Simulation summary

K2NaVOF5 in No. 107
functional: r²SCAN+U
bulk modulus B0: 51 GPa

InAsO4 (indium orthoarsenate) in No. 14
functional: r2SCAN
bulk modulus B0: 197 GPa

YCo2Ge2 in No. 139
functional: r²SCAN+rVV10
bulk modulus B0: 127 GPa

Gd3CuO6 in P-1
functional: r²SCAN+U
bulk modulus B0: 137 GPa

CoFeO(PO4) in Pnma
functional: r²SCAN+U
bulk modulus B0: 152 GPa

Hf2Cr2C3 in No. 12, non-spin-polarized
functional: r2SCAN
bulk modulus B0: 228 GPa

LiHf3Se6 in No. 164
functional: r²SCAN+rVV10
bulk modulus B0: 42 GPa

Sc4GaTe in No. 62
functional: r2SCAN
bulk modulus B0: 71 GPa

In7GaSb8 in No. 216
functional: r²SCAN+rVV10
bulk modulus B0: 47 GPa

CaCu2O4 in I41/a
functional: r²SCAN+rVV10
bulk modulus B0: 137 GPa

Ni3Mo2O8(TeO3) in No. 12
functional: r2SCAN
bulk modulus B0: 108 GPa

Bi4In2S9 in No. 165
functional: r²SCAN+rVV10
bulk modulus B0: 73 GPa

kagome-staircase nickel orthovanadate
functional: r²SCAN+U+rVV10
bulk modulus B0: 146 GPa
experiment: bulk modulus 139 GPa (kagome staircase, orthorhombic, 298 K, third-order Birch-Murnaghan fit, hydrostatic data up to 7.6 GPa, synchrotron powder XRD)

Ni6GaAs in No. 225
functional: r2SCAN
bulk modulus B0: 206 GPa

Y4GeS3 in R-3m
functional: r2SCAN
bulk modulus B0: 84 GPa

Sr2BiScO6 in P21/c
functional: r²SCAN+rVV10
bulk modulus B0: 145 GPa

C15b MgCu4Sn
functional: r2SCAN
bulk modulus B0: 116 GPa

BaPd3Sn2 in P6mm
functional: r2SCAN
bulk modulus B0: 85 GPa

monoclinic LuAM
functional: r²SCAN+rVV10
bulk modulus B0: 154 GPa

Sc5Se8 in No. 12
functional: r²SCAN+rVV10
bulk modulus B0: 49 GPa

Mg2Cd2TeSe3 in No. 8
functional: r²SCAN+rVV10
bulk modulus B0: 48 GPa

LiTbSb2 in No. 129
functional: r2SCAN
bulk modulus B0: 55 GPa

Y3MgC in Pm-3m
functional: r2SCAN
bulk modulus B0: 70 GPa

AgHg2InS4 in No. 31
functional: r2SCAN
bulk modulus B0: 58 GPa